Computed values

thermal ALD of MoSi2 on the Si-terminated MoSi2(112) surface of the tetragonal phase, with Mo(N(CH3)2)4 as the first and SiH4 as the second reactant, doses: 10 Pa for 2 s then 100 Pa for 10 s, with 5 s purges
functional: a mean-field microkinetic model on rev-vdW-DF2 (worse than guessing on published processes)
remark: this model missed its lab check; growth from the precursor alone may be false; the model has no sink for the precursor's carbon, so any that stays limits growth; unlimited, CVD-like growth from an endless supply of gas, off the film's composition, with solid Mo2C favoured
net growth per cycle (GPC) of Mo at 400 °C: 11000 atoms/nm²

thermal-mode ALD Mo on Mo(111) (precursor: MoO2I2, co-reactant: CH3OH), doses: 10 Pa for 2 s then 100 Pa for 10 s, with 5 s purges
functional: a mean-field microkinetic model on optB88-vdW//rev-vdW-DF2 (worse than guessing on published processes)
remark: this model missed its lab check; a real surface may go on oxidising; no growth of Mo, with solid MoO2 favoured; that may be false, as this functional puts deposition too far uphill
net growth per cycle (GPC) of Mo at 100 °C: 0.00 atoms/nm²
net growth per cycle (GPC) of Mo at 200 °C: 0.0073 atoms/nm²

Mo2N deposited by thermal ALD (MoF5 pulse, then N2H4 pulse) on Mo/N-terminated β-Mo2N(001), doses: 10 Pa for 2 s then 100 Pa for 10 s, with 5 s purges
functional: a mean-field microkinetic model on RPBE//rev-vdW-DF2 (worse than guessing on published processes)
remark: this model missed its lab check; the model lacks some of a nitride's states, so a lack of growth may be false; growth from the precursor alone may be false; saturation is unsure, as dense layers rebuild the surface; no growth of Mo2N; that may be false, as this functional puts deposition too far uphill
net growth per cycle (GPC) of Mo at 100 °C: 0.00 atoms/nm²
net growth per cycle (GPC) of N at 100 °C: 0.00 atoms/nm²
net growth per cycle (GPC) of Mo at 200 °C: 0.00 atoms/nm²
net growth per cycle (GPC) of N at 200 °C: 0.00 atoms/nm²
net growth per cycle (GPC) of Mo at 300 °C: 0.00 atoms/nm²
net growth per cycle (GPC) of N at 300 °C: 0.00 atoms/nm²